First-principles data

r²SCAN ΔSCF on r²SCAN+rVV10 geometries predicts that an O atom (in C2H5Cl2HfO2; bonded to C and Hf; accepting an H bond from O) of the adsorbed product of the step O-HfCl3* + glycol → O-HfCl2(OCH2CH2OH)* + HCl (earlier: HfCl4 binds at O-H and loses Cl as HCl) on low-cristobalite SiO2 (101) facet terminated by single silanols at 4.9/nm² (coverage = 0.61/nm2) (remark: its lab check passed, but had no case like this; the product may have lower forms) has an O 1s core-level binding energy (CLBE, from the surface's pre-adsorption vacuum level, aligned to one measured peak) of 537.47 eV, an O 1s core-level shift with respect to the substrate line of -0.50 eV, an initial-state component of the O 1s binding energy shift with respect to the substrate line of 0.06 eV and a final-state contribution to the O 1s core-level shift relative to the substrate peak of -0.56 eV.

HISS predicts that a S dopant on an O site in GaInO4Zn [P2/m] (ordered cation arrangement, at the O site with 1 Ga and 3 In nearest neighbours, mean distance 2.15 Å, net magnetization 0 μB in charge state +6 and 1 μB in charge state +5, metastable structure in charge state +6) (remark: it has rearranged away from the named sites; the same atoms are lower as another defect; one charge is never the lowest (negative U); an unsure charge correction; this method missed its lab check) has a transition level ε(6+/5+) measured from the VBM of 2.10 eV and a transition level ε(6+/5+) measured down from the CBM of 1.94 eV.

r²SCAN+rVV10//rev-vdW-DF2 gives the dissociation of adsorbed AlH3 into adsorbed AlH2 and H on Ru(0001) (remark: this method puts whole depositions too far uphill) a reaction energy at infinite separation of the adsorbed species of -0.01 eV.